Calculations on the reaction [C2H3O2]* + MoOCl4 → Cl* + [C2H3O2]MoOCl3* at a full inhibitor layer of acetic acid (bound by AcOH → C2H3O2* + ½ H2; 7.4 per nm²) on W (110), bare (1.48 nm² cell) with r2SCAN+rVV10 (remark: not checked against measurements; from a constrained structure, not a true saddle; its electronic state is in doubt) yield a transition-state energy (relative to the separated reactants) of 1.91 eV.
With HSE06-D3(BJ)//r2SCAN+rVV10, we obtain for the reaction La* + 3 F* + 3 C2H6(g) → La vacancy + La(C2H5)3(g) + 3 HF(g) at a top La atom (originally bonded to 9 F) on (0001) LaF3 (1.33 nm² cell) (remark: r2SCAN+rVV10 missed its lab check on which materials etch) an overall reaction energy per atom removed of 13.91 eV.
Calculations on an isolated Sb adatom at a close-packed step edge of Mo(110) with r2SCAN+rVV10 (remark: the slab's magnetism may be an artefact) yield a distance to the nearest Mo atom (at the step's foot) of 2.78 Å, a Bader charge (at the step's foot) of -0.50 e and a magnitude of its Hirshfeld spin moment (at the step's foot) of 0.00 μB.
With HSE06 on r2SCAN geometries, we obtain for an O atom (bonded to 1 In and 2 Ga; 2.45 Å from the defect) at an O vacancy holding one H (charge -1; as H on metal; the missing O was bonded to 3 In and 1 Ga; nearest metals Ga at 1.5 Å, Zn at 1.9 Å, Ga at 2.2 Å, Zn at 3.2 Å and Ga at 3.3 Å) in a-InGaZnO4 (remark: such values missed their lab check; a learned potential made the glass; metals trap two of the electrons, and in HSE06 such forms are almost never as stable as charge +1) a quadrupole coupling C_Q of ¹⁷O of 6.52 MHz.
With PBEsol + Landauer transport, we obtain for the hcp Ti(0001) / bcc Mo(110) junction (listed from the bottom up, matched at 14:15 surface cells, strained by up to 0.7%, close-packed rows parallel) (remark: the same calculation in r2SCAN missed its lab check; an idealized interface; may not be converged; its magnetic state is unsure) a specific resistance of 2.32 fΩ m², a mean electron reflection probability (incident from the lower Ti) of 59.4 %, a mean electron reflection probability (incident from the upper Mo) of 75.7 % and a Landauer conductance per area of 0.2909 ×10¹⁵ S/m².
Calculations on an O atom (bonded to 3 In; 2.77 Å from the defect) at an O vacancy holding one H (charge +1; as H on metal; the missing O was bonded to 2 In, 1 Ga and 1 Zn; nearest metals Ga at 1.9 Å, In at 2.4 Å, In at 2.5 Å, Zn at 2.6 Å and In at 3.4 Å) in a-In–Ga–Zn–O with cation ratio In:Ga:Zn = 3:1:1 with HSE06 on r2SCAN geometries (remark: such values missed their lab check; a learned potential made the glass) yield a quadrupole coupling C_Q of ¹⁷O of 5.21 MHz.
With r2SCAN+rVV10//rev-vdW-DF2, we obtain for the reaction cyclo[CH2CH2CH2CHCH]* → cyclo[CH2CH2CHCHCH]* + H* on Al/Co-terminated CoAl(110) (remark: not checked against measurements; the slab's lower magnetic state isn't used) a reaction energy (each species adsorbed separately) of -0.18 eV.
Calculations on La_C in 4H-silicon carbide (4H polytype, hexagonal (h) C site, charge -1, La relaxed off the site, no free-carrier scattering, 1e20 defects/cm³, averaged over directions) with PBEsol (partly with r2SCAN force constants) + T-matrix and Boltzmann transport (remark: the same calculation in r2SCAN missed its lab check on dopants that give free carriers; the defect's scattering is probably a little low; from a small supercell, whose images affect the defect strongly) yield a lattice thermal conductivity at 200 K of 147 W/(m K), a lattice thermal conductivity at 400 K of 84.0 W/(m K) and a lattice thermal conductivity at 600 K of 63.5 W/(m K).
With harmonic transition-state theory on r2SCAN+rVV10//rev-vdW-DF2, we obtain for dissociation of adsorbed H2 into 2 adsorbed H atoms on Rh(111) at an O precoverage of 11.9 nm⁻² (1.01 nm² cell) (remark: the same calculation in rev-vdW-DF2 missed its lab check on clean surfaces' barriers; the slab's lower magnetic state isn't used) a log10 of the forward rate constant in s⁻¹ (200 °C) of 11.7, a log10 of the forward rate constant in s⁻¹ (300 °C) of 11.9, a log10 of the forward rate constant in s⁻¹ (400 °C) of 12.0, a log10 of the backward rate constant in s⁻¹ (300 °C, per site at unit coverages) of 10.8 and a log10 of the reaction probability per collision from the gas (300 °C, if the layer doesn't block it) of -0.5.
With RPBE on rescaled r2SCAN geometries, we obtain for a free-standing 0.77 nm thick (100) film of NiSi (Pnma) (12 atomic layers, both faces Si-terminated and cut 0.87 Å above the next Ni layer, with 5.4 F atoms/nm² adsorbed in an ordered layer on the top face, 300 K, current along [010]) (remark: not checked against measurements) a ballistic conductance per width of 5.66 G₀/nm, a ballistic conductance per cross-sectional area of 0.562 ×10¹⁵ S/m², a ratio to the bulk's ballistic conductance per area of 0.998, a ratio to the bulk's conductivity (at the same constant relaxation time) of 0.584 and a ratio to the clean film's ballistic conductance (along the same crystal direction) of 0.897.
Calculations on Sn_Y in bixbyite yttrium oxide (on the 8a site with 6 O neighbours at a mean 2.28 Å) with r2SCAN with HSE06 band edges (remark: the host's gap may be too narrow; this method missed its lab check) yield a transition level above valence band (+1/-1) of 4.01 eV and a transition level below conduction band (+1/-1) of 1.64 eV.
With ωB97X-D3(BJ), we obtain for the product complex of the gas-phase reaction Al(CH3)3 + SiCl(OSiH3)3 → Al(CH3)2Cl + Si(CH3)(OSiH3)3 (singlet; second reactant: a molecular model of a chloride; surface modeled: silica) a Si-C distance (bond that the reaction forms) of 1.83 Å and a Si-C Mayer bond order (bond that the reaction forms) of 1.26.